Simulation summary

Within PET-OMAD-S+D3(BJ) (machine-learned potential), Hf4Se5S3 in Pm (Pm order with 46% unlike pairs) is found to have a total energy with respect to the Pm configuration with 54% unlike-atom pairs of -0.500 meV/atom.